Calculations on Ag2BeGeS4 [I-4, #82] with DFT (PBEsol) yield a c13 of 63.75 GPa, a c33 of 88.45 GPa, a c44 of 26.74 GPa and a VRH Poisson's ratio of 0.357. With r2SCAN meta-GGA, we obtain for Al2Ga3Y (10-10) [P-3m1, #164] (11.7 Å film) a N(E) within ~0.2 eV of EF of 0.365 states/eV per atom.